GGA-PBE predicts that Ge₂Sc₂Se₅ (#164) (remark: doubtful: it includes the strain energy of another functional's geometry) has a ΔEf of -0.99 eV atom⁻¹.